C54 TiSi2 (Fddd), +1.2% equibiaxial strain in (001) by PET-OMAD-S (machine-learned potential) -> energy relative to the unstrained cell 3.450 meV/atom, mean in-plane stress, positive in tension 3.284 GPa
TiSi2O6 (C222), at 3 GPa by DFT-PBEsol -> volume 15 Å³/atom
Y2MnNiPb2 (P-4m2) by DFT-PBEsol -> volume 22 Å³/atom
InN, at 3 gigapascals by HSE03 -> theoretical smallest direct gap 0.486 eV [expt.: InN (P63mc) at ambient pressure: band gap = 0.7 eV (300 K, direct)]
MnCoAs (Pnma) by DFT-PBE -> largest spin moment on one atom 3.050 μB
Cs3RbF4 (Cmmm), +1.5% uniaxial strain along [100], other dimensions held by PBE0@PBE -> theoretical band gap 7.9 eV
RuPdPtNi (Pmmm), lattice fixed to that of RuCoPtNi by vdW-DF-cx -> density of states within about 0.2 eV of the Fermi level 1.322 states/eV per atom, mean Fermi velocity 3.310 10⁵ m/s, largest spin moment on one atom 0.000 μB
HfSnS2Se2, free-standing 2D crystal, under an in-plane biaxial strain of -1.6% by DFT-PBEsol -> density of states within about 0.2 eV of the Fermi level 0.158 states/eV per atom, energy relative to the unstrained cell 5.574 meV/atom, mean in-plane stress, positive in tension -1.384 N/m